Calculated properties

r²SCAN predicts that Cr3Ni7 (space group No. 12) has a mean Bader charge (Cr) of 0.76 e and a mean Bader charge (Ni) of -0.33 e.